{"compound": "dibarium trisilicate", "space_group": "P2_1, no. 4", "method": "derived from HSE06, and from the study of self-trapping (r2SCAN, with the carrier's self-interaction removed), with any spin-orbit correction", "computed band gap (including any spin-orbit correction) minus the self-trapped hole level depth [eV]": 3.65}
{"compound": "BiO4Zr", "space_group": "P-1, no. 2", "method": "derived from HSE06, and from the study of self-trapping (r2SCAN, with the carrier's self-interaction removed), with any spin-orbit correction", "computed band gap (including any spin-orbit correction) minus the self-trapped hole level depth [eV]": 1.20}
{"compound": "LuAlO3", "space_group": "Pnma", "method": "derived from HSE06, and from the study of self-trapping (r2SCAN, with the carrier's self-interaction removed), with any spin-orbit correction", "computed band gap (including any spin-orbit correction) minus the self-trapped hole level depth [eV]": 6.50}
{"compound": "InO4PrSr", "space_group": "P2_12_12_1, no. 19", "method": "derived from HSE06, and from the study of self-trapping (r2SCAN, with the carrier's self-interaction removed), with any spin-orbit correction", "remark": "4f levels left out", "computed band gap (including any spin-orbit correction) minus the self-trapped hole level depth [eV]": 2.82}
{"compound": "Sr2ZnS3", "space_group": "Pnma", "method": "derived from HSE06, and from the study of self-trapping (r2SCAN, with the carrier's self-interaction removed), with any spin-orbit correction", "computed band gap (including any spin-orbit correction) minus the self-trapped hole level depth [eV]": 2.80}
{"compound": "Mg2GaPN4", "space_group": "Pc", "method": "derived from HSE06, and from the study of self-trapping (r2SCAN, with the carrier's self-interaction removed), with any spin-orbit correction", "computed band gap (including any spin-orbit correction) minus the self-trapped hole level depth [eV]": 4.14}
{"compound": "Mg3S2Se", "space_group": "Cc, no. 9", "method": "derived from HSE06, and from the study of self-trapping (r2SCAN+rVV10, with the carrier's self-interaction removed), with any spin-orbit correction", "computed band gap (including any spin-orbit correction) minus the self-trapped hole level depth [eV]": 3.07}
{"compound": "Ba2WO5", "space_group": "Pnma", "method": "derived from HSE06, and from the study of self-trapping (r2SCAN, with the carrier's self-interaction removed), with any spin-orbit correction", "computed band gap (including any spin-orbit correction) minus the self-trapped hole level depth [eV]": 1.92}
{"compound": "Mg4ZnO5", "space_group": "C2/m", "method": "derived from HSE06, and from the study of self-trapping (r2SCAN+rVV10, with the carrier's self-interaction removed), with any spin-orbit correction", "computed band gap (including any spin-orbit correction) minus the self-trapped hole level depth [eV]": 3.85}
{"compound": "zirconium orthosilicate", "space_group": "I4_1/amd, no. 141", "method": "derived from HSE06, and from the study of self-trapping (r2SCAN, with the carrier's self-interaction removed), with any spin-orbit correction", "computed band gap (including any spin-orbit correction) minus the self-trapped hole level depth [eV]": 5.22}
{"compound": "delafossite CuO2Y", "space_group": "R-3m, no. 166", "method": "derived from HSE06, and from the study of self-trapping (r2SCAN+rVV10, with the carrier's self-interaction removed), with any spin-orbit correction", "computed band gap (including any spin-orbit correction) minus the self-trapped hole level depth [eV]": 3.25}
{"compound": "zircon-type lutetium vanadate", "method": "derived from HSE06, and from the study of self-trapping (r2SCAN, with the carrier's self-interaction removed), with any spin-orbit correction", "computed band gap (including any spin-orbit correction) minus the self-trapped hole level depth [eV]": 3.67}
{"compound": "Ge3Mg2O8", "space_group": "C2/m, no. 12", "method": "derived from HSE06, and from the study of self-trapping (r2SCAN+rVV10, with the carrier's self-interaction removed), with any spin-orbit correction", "computed band gap (including any spin-orbit correction) minus the self-trapped hole level depth [eV]": 3.17}
{"compound": "Li3Mg2O6Sb", "space_group": "C2/m, no. 12", "method": "derived from HSE06, and from the study of self-trapping (r2SCAN+rVV10, with the carrier's self-interaction removed), with any spin-orbit correction", "computed band gap (including any spin-orbit correction) minus the self-trapped hole level depth [eV]": 3.39}
{"compound": "MgO", "space_group": "F-43m", "method": "derived from HSE06, and from the study of self-trapping (r2SCAN+rVV10, with the carrier's self-interaction removed), with any spin-orbit correction", "computed band gap (including any spin-orbit correction) minus the self-trapped hole level depth [eV]": 3.74}
{"compound": "aluminium monosulfide", "space_group": "R-3m, no. 166", "method": "derived from HSE06, and from the study of self-trapping (r2SCAN+rVV10, with the carrier's self-interaction removed), with any spin-orbit correction", "computed band gap (including any spin-orbit correction) minus the self-trapped hole level depth [eV]": 1.67}